Simulation summary

Within PBE0, monoclinic lanthanum orthovanadate [No. 14] is found to have a formation energy from the elements of -3.17 eV atom⁻¹.